Simulation summary

According to TASK, interstitial C near the polar-face SiO2/4H-SiC interfaces, model 3 (4.9 Å into the amorphous SiO2 from interface 1, the Si face, (0001), of 4H-SiC against SiO2, bonded to 1 O + 1 Si at charge +2, bonded to 1 O + 2 Si at charge -1) (remark: one site in one model; a metastable level in HSE06; includes a wider rearrangement of the stack; the defect moves or rebonds away from this site; not converged with the cell's size; its depth differs with its charge; the same calculation in HSE06 missed its lab check) has a transition level above valence band of 4H-SiC (+2/+1) of 0.71 eV.